DFT results

Q: What does mBEEF give for orthorhombic MoRh2Cu (space group Pmmm, #47)?
A: The E_f is -0.14 eV per atom.

Task: estimate the r²SCAN+D3(BJ) result for tetragonal In2S2Se (space group I4_1md, #109).
Answer: highest phonon frequency at q = 0 for the cell used in the calculation 354.4 cm⁻¹

Task: estimate the rVV10 result for GdFClI (space group R3m).
Answer: Voigt–Reuss–Hill shear modulus 15.59 GPa, E_VRH 40.48 GPa, stiffness matrix element C11 96.71 GPa, stiffness matrix element C12 45.65 GPa, stiffness matrix element C13 11.50 GPa and stiffness matrix element C33 31.88 GPa

Q: What does rev-vdW-DF2 give for Ta3In (space group P4/mmm)?
A: The stiffness matrix element C13 is 118.7 GPa, the stiffness matrix element C33 is 202.3 GPa, the stiffness matrix element C44 is 99.25 GPa, the polycrystalline Poisson's ratio ν (Hill average) is 0.293, the longitudinal wave speed cL in a polycrystal is 4.231 km/s and the transverse acoustic velocity vT in polycrystalline form is 2.290 km/s.

Task: estimate the r2SCAN meta-GGA result for HgCd4S2Se3 (space group R3m).
Answer: electron effective mass m* 0.08 m_e

Task: estimate the PET-MAD-S 1.6 (machine-learned potential) result for tetragonal La4Pd2Zn2BC (space group I4/mmm, #139) (+2.4% uniaxial strain along [100]).
Answer: E_strain 1.732 meV atom⁻¹ and stress along the uniaxial loading direction (positive for tension) 0.965 GPa

Task: estimate the DFT (PBEsol) result for tetragonal K2CaCdSb2 (space group P-4m2, #115) (+1.2% uniaxial strain along [100]).
Answer: volume 33.8 Å^3/atom

Q: What does DFT (PBEsol) give for HfTi4MoN6 (space group P4/mmm)?
A: The average DOS within approximately ±0.4 eV of the Fermi level is 0.467 states/eV per atom, the Voigt–Reuss–Hill shear modulus is 163.5 GPa, the E_VRH is 414.8 GPa, the stiffness matrix element C11 is 511.2 GPa, the stiffness matrix element C12 is 255.8 GPa and the stiffness matrix element C13 is 128.9 GPa.

Task: estimate the GAM result for tetragonal SrAuZnGa2 (space group I-4m2, #119).
Answer: volume 22.7 Å^3/atom

Task: estimate the DD-PBE0 result for monoclinic Y2O3 (space group C2/m).
Answer: calculated bandgap 6.34 eV
In the lab, Y2O3 (Ia-3) shows a band gap of 5.6 eV (approximate).

Task: estimate the PET-MAD-S 1.6 (machine-learned potential) result for PdPt3S4 (space group C2/m) (remark: without LO-TO splitting).
Answer: highest phonon wavenumber at q = 0 (without LO–TO splitting) 372 cm⁻¹

Q: What does evGW@r²SCAN give for orthorhombic InGaS2Se (space group Cmc2_1, #36) (-2.25% uniaxial strain along [010], other dimensions held)?
A: The calculated minimum direct energy gap is 2.854 eV.

Q: What does DFT (PBEsol) give for tetragonal Fe6SnGe (space group P4/mmm, #123)?
A: The bulk elastic modulus is 195 GPa.

Q: What does r2SCAN meta-GGA give for Sn4SSe2Te (space group P4/mmm) (on the lattice of Pb4SSe2Te)?
A: The average distance from each atom to its closest neighbor is 3.007 Å and the mean Sn-site bond distance (CN = 6) is 3.116 Å.

Q: What does HSE06 hybrid DFT give for trigonal MgLaNi2As2 (space group P-3m1, #164)?
A: The E_f is -0.92 eV per atom.

Task: estimate the r²SCAN+SOC result for orthorhombic MgHgS2 (space group Pmn2_1, #31) (remark: doubtful).
Answer: mh* (harmonic average over directions) 0.670 m_e

Q: What does BEEF-vdW give for orthorhombic platinum ditelluride (space group Pnnm, #58)?
A: The average DOS within approximately ±0.2 eV of the Fermi level is 0.673 states/eV per atom.

Q: What does rVV10 give for monoclinic HfPtSe2Te2 (space group Pm, #6)?
A: The volume is 26.7 Å^3/atom.

Q: What does PET-OMat-S (machine-learned potential) give for LuNbSi (space group P4/nmm)?
A: The lowest zone-center optical phonon frequency (negative if imaginary) is 89.36 cm⁻¹.

Q: What does HSE06 hybrid DFT give for tetragonal TiTa2Nb3 (space group P4/mmm, #123) (-3% uniaxial strain along [110]) (remark: without LO-TO splitting)?
A: The highest phonon wavenumber at q = 0 (without LO–TO splitting) is 212 cm⁻¹.

Task: estimate the DFT-LDA result for tetragonal V4Si3GeS4 (space group I-42m, #121).
Answer: average DOS within approximately ±0.4 eV of the Fermi level 0.671 states/eV per atom

Task: estimate the r²SCAN+D3(BJ) result for NaLi2BrI2 (space group I4/mmm) (at 2 GPa) (remark: without LO-TO splitting).
Answer: highest phonon wavenumber at q = 0 (without LO–TO splitting) 212 cm⁻¹

Q: What does DFT (PBEsol) give for rhombohedral MgZn3S4 (space group R3m, #160) (remark: without LO-TO splitting)?
A: The highest phonon wavenumber at q = 0 (without LO–TO splitting) is 389 cm⁻¹.

Q: What does MEAM (force field) give for tetragonal Fe2Co (space group I4/mmm, #139) (at 4 GPa) (remark: without LO-TO splitting)?
A: The highest phonon wavenumber at q = 0 (without LO–TO splitting) is 298 cm⁻¹.

Task: estimate the HSE06 hybrid DFT result for Ag2CdSiSSe3 (space group Cm) (+2% biaxial strain in the (001) plane, other dimensions held).
Answer: calculated bandgap 1.35 eV

Task: estimate the DFT (PBEsol) result for AuAlSeTe (space group I212121).
Answer: E_f -0.32 eV per atom

Task: estimate the DFT-LDA result for tetragonal MoNi2Al (space group P4/mmm, #123).
Answer: volume 11.8 Å^3/atom

Q: What does HSE06 hybrid DFT give for cubic Sc3ZnC (space group Pm-3m, #221)?
A: The E_f is -0.54 eV per atom.

Task: estimate the TPSS result for monoclinic Cu2HgGeTe3Se (space group Cm, #8).
Answer: average DOS within approximately ±0.4 eV of the Fermi level 0.145 states/eV per atom

Task: estimate the r2SCAN meta-GGA result for monoclinic KLiCdS2 (space group P2/c, #13).
Answer: volume 26.2 Å^3/atom

Q: What does DFT (PBEsol) give for CdZn2S3 (space group Cc) (at 8 GPa)?
A: The calculated minimum direct energy gap is 1.913 eV.

Task: estimate the r²SCAN+D3(BJ) result for tetragonal K2Bi2O2SSe (space group P4mm, #99) (remark: without LO-TO splitting).
Answer: highest phonon wavenumber at q = 0 (without LO–TO splitting) 434 cm⁻¹